DFT results

Cs2Co3ScF12 (P-1) was studied in r2SCAN+U, where its magnetic moment equals 0.22 μB/atom.

Within r²SCAN, Cu6 Ge1 Ni1 S8 (F-43m) is found to have a magnetic moment of 0.05 μB/atom.

Within r²SCAN, Mg3HfCo8 (R3m) is found to have a magnetic moment of 1.00 μB/atom.

Within r2SCAN+U, Li6 O6 Pu1 (R-3m) is found to have a magnetic moment of 0.00 μB/atom.

Within r2SCAN+rVV10, Ce3 Ge1 Rb3 S8 (R-3m) is found to have a magnetic moment of 0.07 μB/atom.

Hf1 Ni1 O4 Zn1 (Imma) was studied in r2SCAN+U, where its magnetic moment equals 0.00 μB/atom.

Cl4 Mg1 V1 (P2/m) was studied in r2SCAN+U+rVV10, where its magnetic moment equals 0.00 μB/atom.

Within r2SCAN+U, F4 K1 Ti1 (Pnma) is found to have a magnetic moment of 0.00 μB/atom.